Simulation summary

## VAsBr (P3m1, no. 156), freestanding sheet, 2-layer stack
MS2 results
magnetization M: 0.35 μB per atom

## RuCoRh (P3m1, no. 156)
PBEsol results
magnetization M: 0.46 μB per atom

## CoFe, (110) surface slab, roughly 8 Å in thickness, outermost Fe sites occupied by Pt
rev-vdW-DF2 results
magnetization M: 1.66 μB per atom

## Gd2ThFe9 (R3m, no. 160)
PBEsol results
magnetization M: 2.49 μB per atom

## RuFe2Ni (P4/mmm, no. 123)
r2SCAN results
magnetization M: 1.87 μB per atom

## CuAl2-type FeSn2, (101)-oriented surface, 6.1 Å thick film
PBEsol results
remark: not the ground state
magnetization M: 0.63 μB per atom

## ReFe3 (P63/mmc), (0001) surface, 4.0 Å film
PBEsol results
magnetization M: 0.60 μB per atom

## dhcp Co (P6_3/mmc, no. 194), (0001)-oriented surface, 9.9 Å thick film
r2SCAN results
magnetization M: 1.78 μB per atom

## FeAs2, (100) surface slab, roughly 10 Å in thickness, outermost As sites occupied by Bi
PBEsol results
magnetization M: 0.19 μB per atom

## bcc Fe, (110)-oriented surface, 9.9 Å thick film
PBEsol results
magnetization M: 2.27 μB per atom

## PtNi2 (P2_1/m, no. 11)
r2SCAN results
magnetization M: 0.67 μB per atom

## ScFeCl6 (R3, no. 146), freestanding sheet, 2-layer stack
rev-vdW-DF2 results
magnetization M: 0.62 μB per atom

## PdNi3, (110) surface slab, ~8 Å thick ({111} of the parent cubic lattice), outermost Pd replaced by Pt
r2SCAN results
magnetization M: 0.72 μB per atom

## 1T-VTe2, freestanding sheet, 3-layer stack
PBE results
magnetization M: 0.23 μB per atom

## CrAu4 (I4/m, no. 87)
RPBE results
magnetization M: 0.82 μB per atom

## Co3Cu2 (C2/m, no. 12)
PBEsol results
magnetization M: 0.95 μB per atom

## FeB, (010) surface slab, roughly 7 Å in thickness, outermost Fe sites occupied by Mn
r2SCAN results
magnetization M: 1.15 μB per atom

## MnPdNiAl (P4mm, no. 99), (110)-oriented surface, 6.3 Å thick film
PBE results
magnetization M: 1.04 μB per atom

## LaMn2Ge2 (I4/mmm), (101) surface, 11.3 Å film
PBEsol results
magnetization M: 0.93 μB per atom

## FeCo3 (Pmmm, no. 47), (110)-oriented surface, 8.0 Å thick film
PBE results
magnetization M: 1.86 μB per atom

## CeTe (Pm-3m)
PBEsol results
magnetization M: 0.66 μB per atom

## Fe2Co5, (100) film, about 8 Å thick ({310} on the underlying cubic axes), with Ti for the outermost Fe
PBE results
remark: doubtful
magnetization M: 1.28 μB per atom

## cattierite (CoS2)
r2SCAN results
magnetization M: 0.33 μB per atom
experimental value: saturation moment per atom = 0.27 μB (pyrite)

## L12 Fe3Ni (Pm-3m, no. 221), (111)-oriented surface, 6.0 Å thick film
PBE results
magnetization M: 2.15 μB per atom

## AuCrO2 (R-3m), (11-20) surface, 7.6 Å film
vdW-DF-C09 results
magnetization M: 0.75 μB per atom

## Fe3Co, (010) surface slab, ~8 Å thick ({110} of the parent cubic lattice), outermost Co replaced by Mn
LDA results
magnetization M: 2.47 μB per atom

## Mn2NiPd3Ge3 (Amm2, no. 38)
WC results
magnetization M: 0.75 μB per atom

## Fe2Ni3, (100) surface slab, ~7 Å thick ({211} of the parent cubic lattice), outermost Ni replaced by Co
PBE results
magnetization M: 1.69 μB per atom

## TiCo (Pm-3m, no. 221)
PBEsol results
remark: doubtful
magnetization M: 0.32 μB per atom

## Mg3CoSi2O8 (Pmc2_1, no. 26)
LAK results
magnetization M: 0.21 μB per atom

## RuCo2, (100) surface slab, film thickness ca. 9 Å, Miller–Bravais indices {10-12} in the underlying hexagonal lattice
r2SCAN results
magnetization M: 1.33 μB per atom

## Co2B (I4/mcm, no. 140), (101)-oriented surface, 6.4 Å thick film
PBEsol results
magnetization M: 0.77 μB per atom